crystal, case, method, remark, initial-state Ga 1s core-level binding energy shift relative to the Ga average in the defect-free film [eV], initial-state Ga 1s core-level binding energy shift relative to the same atom in the defect-free structure [eV]
amorphous In-Ga-Zn oxide (In:Ga:Zn = 1:4:1), "Ga atom (bonded to 5 O; 2.55 Å from the defect) at interstitial H (charge +1; as a hydroxyl; nearest metals Zn at 2.5 Å, Ga at 2.6 Å, In at 2.6 Å, Ga at 2.8 Å and Ga at 2.8 Å)", DFT-r2SCAN, "not checked against measurements; a learned potential made the glass; includes a lasting rearrangement of the glass; without the cell's charged background, about 0.2 eV higher per unit of positive charge; with the core hole its sign may differ", 0.25, 0.28
amorphous Ga2O3, "Ga atom (bonded to 4 O; 3.45 Å from the defect) at an O vacancy with one H 3.0 Å away (charge -1; as H on metal; the missing O was bonded to 3 Ga; the metals nearest to the vacant site are Ga at 1.5 Å, Ga at 1.8 Å, Ga at 2.3 Å, Ga at 3.2 Å and Ga at 3.5 Å)", DFT-r2SCAN, "not checked against measurements; a learned potential made the glass; metals trap two of the electrons; without the cell's charged background, about 0.2 eV higher per unit of positive charge; with the core hole its sign may differ", -0.62, -0.03
amorphous oxide with a metal composition of In:Ga:Zn = 1:3:2, "Ga atom (neighbours O at 1.82, 1.84, 1.87 and 1.89 Å; nearest metal Zn at 2.81 Å; 2.32 Å from the defect) at interstitial H (charge +1; as a hydroxyl; nearest metals Ga at 2.3 Å, Zn at 2.4 Å, Zn at 2.4 Å, Ga at 2.7 Å and Zn at 2.7 Å)", DFT-r2SCAN, "not checked against measurements; a learned potential made the glass; without the cell's charged background, about 0.2 eV higher per unit of positive charge; with the core hole its sign may differ", -0.01, 0.42
amorphous indium gallium oxide with an atomic In:Ga ratio of 1:5, "Ga atom (neighbours O at 1.84, 1.93, 1.96 and 1.98 Å; H at 1.71 Å; nearest metal Ga at 2.66 Å; 1.71 Å from the defect) at interstitial H (charge -1; as H on metal; nearest metals Ga at 1.7 Å, Ga at 1.8 Å, Ga at 2.7 Å, Ga at 3.2 Å and Ga at 3.2 Å)", DFT-r2SCAN, "not checked against measurements; a learned potential made the glass; usually not the lowest form at this charge; without the cell's charged background, about 0.2 eV higher per unit of positive charge; with the core hole its sign may differ", -0.14, -0.33
amorphous indium gallium oxide with an atomic In:Ga ratio of 2:1, "Ga atom (bonded to 4 O; 3.71 Å from the defect) at interstitial H (charge -1; as H on metal; nearest metals Ga at 1.6 Å, In at 2.3 Å, In at 2.9 Å, In at 3.5 Å and In at 3.6 Å)", DFT-r2SCAN, "not checked against measurements; a learned potential made the glass; usually not the lowest form at this charge; includes a lasting rearrangement of the glass; without the cell's charged background, about 0.2 eV higher per unit of positive charge; with the core hole its sign may differ", -0.29, 0.12
amorphous gallium zinc oxide with an atomic Ga:Zn ratio of 5:1, "Ga atom (with a share of the trapped electrons; neighbours O at 1.84, 1.92 and 1.95 Å; nearest metal Ga at 2.47 Å; 1.65 Å from the defect) at an O vacancy with one H 2.8 Å away (charge -1; as H on metal; the missing O was bonded to 3 Ga; the metals nearest to the vacant site are Ga at 1.5 Å, Ga at 1.6 Å, Ga at 2.3 Å, Ga at 2.9 Å and Ga at 3.1 Å)", DFT-r2SCAN, "not checked against measurements; a learned potential made the glass; metals trap two of the electrons; without the cell's charged background, about 0.2 eV higher per unit of positive charge; with the core hole its sign may differ", -0.45, 0.14
amorphous oxide with a metal composition of In:Ga:Zn = 1:3:6, "Ga atom (neighbours O at 1.83, 1.85, 1.88 and 2.00 Å; nearest metal Zn at 3.10 Å; 2.0 Å from the defect) at an O vacancy (charge +2; the missing O was bonded to 1 Ga and 3 Zn; nearest metals Ga at 2.0 Å, Zn at 2.1 Å, Zn at 2.7 Å, Zn at 2.8 Å and Ga at 3.4 Å)", DFT-r2SCAN, "not checked against measurements; a learned potential made the glass; without the cell's charged background, about 0.2 eV higher per unit of positive charge; with the core hole its sign may differ", 0.68, 0.59
amorphous oxide with a metal composition of In:Ga:Zn = 3:2:1, "Ga atom (bonded to 4 O; 3.92 Å from the defect) at interstitial H (charge -1; as a hydroxyl; nearest metals Ga at 2.3 Å, Ga at 2.6 Å, Zn at 2.6 Å, Ga at 2.7 Å and In at 2.9 Å)", DFT-r2SCAN, "not checked against measurements; a learned potential made the glass; it may ionize in a larger cell; metals trap two of the electrons, and in HSE06 such forms are almost never as stable as charge +1; without the cell's charged background, about 0.2 eV higher per unit of positive charge; with the core hole its sign may differ", 0.34, 0.08
amorphous Ga-Zn oxide (Ga:Zn = 1:2), "Ga atom (bonded to 4 O; 3.47 Å from the defect) at an O vacancy (charge 0; the missing O was bonded to 2 Ga and 1 Zn; nearest metals Zn at 1.5 Å, Ga at 1.9 Å, Ga at 2.4 Å, Ga at 2.9 Å and Zn at 3.2 Å)", DFT-r2SCAN, not checked against measurements; a learned potential made the glass; includes a lasting rearrangement of the glass; with the core hole its sign may differ, 0.08, 0.12
amorphous In-Ga oxide (In:Ga = 1:2), "Ga atom (bonded to 5 O; 3.40 Å from the defect) at an O vacancy (charge 0; the missing O was bonded to 2 In and 1 Ga; nearest metals Ga at 1.5 Å, In at 1.8 Å, In at 2.3 Å, Ga at 3.4 Å and Ga at 3.4 Å)", DFT-r2SCAN, not checked against measurements; a learned potential made the glass; with the core hole its sign may differ, 0.11, 0.04
amorphous oxide with a metal composition of In:Ga:Zn = 2:3:1, "Ga atom (neighbours O at 1.77, 1.83, 1.86 and 1.88 Å; nearest metal Ga at 3.03 Å; 2.3 Å from the defect) at interstitial H (charge +1; as a hydroxyl; nearest metals Ga at 2.3 Å, Zn at 2.5 Å, In at 2.6 Å, Ga at 3.0 Å and In at 3.2 Å)", DFT-r2SCAN, "not checked against measurements; a learned potential made the glass; without the cell's charged background, about 0.2 eV higher per unit of positive charge; with the core hole its sign may differ", 0.02, 0.41
amorphous oxide with a metal composition of In:Ga:Zn = 4:1:1, "Ga atom (bonded to 4 O; to 5 O without the defect; 2.17 Å from the defect) at an O vacancy (charge +2; the missing O was bonded to 2 In and 1 Ga; nearest metals Ga at 2.2 Å, In at 2.3 Å, In at 2.4 Å, Zn at 3.0 Å and In at 3.0 Å)", DFT-r2SCAN, "not checked against measurements; a learned potential made the glass; includes a lasting rearrangement of the glass; without the cell's charged background, about 0.2 eV higher per unit of positive charge; with the core hole its sign may differ", -0.21, 0.07
amorphous Ga-Zn oxide (Ga:Zn = 1:1), "Ga atom (with a share of the trapped electrons; neighbours O at 1.96, 1.97 and 1.97 Å; nearest metal Zn at 2.41 Å; 2.56 Å from the defect) at interstitial H (charge -1; as a hydroxyl; nearest metals Zn at 2.4 Å, Ga at 2.5 Å, Ga at 2.6 Å, Zn at 2.7 Å and Ga at 3.0 Å)", DFT-r2SCAN, "not checked against measurements; a learned potential made the glass; metals trap two of the electrons; includes a lasting rearrangement of the glass; without the cell's charged background, about 0.2 eV higher per unit of positive charge; with the core hole its sign may differ", 0.25, 0.30
amorphous indium gallium oxide with an atomic In:Ga ratio of 1:1, "Ga atom (bonded to 4 O; 2.70 Å from the defect) at an O vacancy holding two H (charge 0; as two H on metals; the missing O was bonded to 2 In and 1 Ga; nearest metals Ga at 1.7 Å, In at 2.2 Å, In at 2.2 Å, In at 3.6 Å and Ga at 3.7 Å)", DFT-r2SCAN, not checked against measurements; a learned potential made the glass; with the core hole its sign may differ, 0.17, -0.01
amorphous-phase InGaZnO4, "Ga atom (bonded to 4 O; 3.96 Å from the defect) at an O vacancy with one H 3.4 Å away (charge -1; as H on metal; the missing O was bonded to 3 In and 1 Ga; the metals nearest to the vacant site are Ga at 1.5 Å, Zn at 1.9 Å, Ga at 2.2 Å, Zn at 3.2 Å and Ga at 3.3 Å)", DFT-r2SCAN, "not checked against measurements; a learned potential made the glass; metals trap two of the electrons, and in HSE06 such forms are almost never as stable as charge +1; without the cell's charged background, about 0.2 eV higher per unit of positive charge; with the core hole its sign may differ", -0.16, 0.03
amorphous oxide with a metal composition of In:Ga:Zn = 3:1:1, "Ga atom (with a share of the trapped electrons; neighbours O at 1.87, 1.91 and 1.95 Å; nearest metal In at 2.63 Å; 1.64 Å from the defect) at an O vacancy with one H 4.0 Å away (charge -1; as H on metal; the missing O was bonded to 2 In and 2 Zn; the metals nearest to the vacant site are Ga at 1.6 Å, In at 1.6 Å, Zn at 2.1 Å, Ga at 3.2 Å and Zn at 3.4 Å)", DFT-r2SCAN, "not checked against measurements; a learned potential made the glass; it may ionize in a larger cell; metals trap two of the electrons, and in HSE06 such forms are almost never as stable as charge +1; without the cell's charged background, about 0.2 eV higher per unit of positive charge; with the core hole its sign may differ", 0.17, 0.05
amorphous gallium zinc oxide with an atomic Ga:Zn ratio of 1:5, "Ga atom (bonded to 4 O; 3.30 Å from the defect) at interstitial H (charge -1; as a hydroxyl; nearest metals Zn at 2.4 Å, Zn at 2.5 Å, Zn at 2.5 Å, Zn at 2.8 Å and Zn at 3.1 Å)", DFT-r2SCAN, "not checked against measurements; a learned potential made the glass; it may ionize in a larger cell; metals trap two of the electrons, and in HSE06 such forms are almost never as stable as charge +1; without the cell's charged background, about 0.2 eV higher per unit of positive charge; with the core hole its sign may differ", -0.09, 0.02
amorphous In-Ga-Zn oxide (In:Ga:Zn = 1:2:1), "Ga atom (bonded to 5 O; to 4 O without the defect; 2.26 Å from the defect) at interstitial H (charge -1; as a hydroxyl; nearest metals Ga at 2.3 Å, Ga at 2.3 Å, Zn at 2.8 Å, Zn at 3.0 Å and In at 3.0 Å)", DFT-r2SCAN, "not checked against measurements; a learned potential made the glass; metals trap two of the electrons, and in HSE06 such forms are almost never as stable as charge +1; includes a lasting rearrangement of the glass; without the cell's charged background, about 0.2 eV higher per unit of positive charge; with the core hole its sign may differ", -0.42, -0.34